Calculated properties

rev-vdW-DF2 gives an ordered monolayer of the carboxylic acid C9H18O2 (R-COOH → RCOO* + ½ H2, R = octyl) on clean nickel (111) surface (3.85 molecules per nm², 1 per cell) (remark: not checked against measurements) a reaction energy per molecule (from the uncoated surface and the gas, negative if favourable) of -1.47 eV, a reaction energy per area (from the uncoated surface and the gas, negative if favourable) of -5.6 eV/nm² and a work function of the uncoated surface of 5.37 eV.